Calculated properties

Within RPBE, a CuBa$_{2}$Si(001) slab [Pmmn] (remark: on (001), nearest to Ba and Cu) is found to have a RPBE activation energy for H$_{2}$ dissociation from the gas phase of 0.19 eV, a H$_{2}$ dissociation TS energy (RPBE) of 0.19 eV and a final-state energy E$_{FS}$ for H$_{2}$ dissociation (adjacent fragments, RPBE) of -0.84 eV.
a GaNiAcGe$_{2}$(100) slab [I4mm] was studied in RPBE, where its RPBE activation energy for H$_{2}$ dissociation from the gas phase equals 0.27 eV and its H$_{2}$ dissociation TS energy (RPBE) equals 0.13 eV.
Within RPBE, a GaRu$_{2}$Ge(110) slab [Fm$\bar{3}$m] (remark: on (110), nearest to Ru) is found to have a RPBE activation energy for H$_{2}$ dissociation from the gas phase of 0.08 eV, an activation barrier E$_{a}$ for H$_{2}$(ads) dissociation calculated with the RPBE functional of 0.04 eV, a H$_{2}$ dissociation TS energy (RPBE) of -0.34 eV and a final-state energy E$_{FS}$ for H$_{2}$ dissociation (adjacent fragments, RPBE) of -0.41 eV.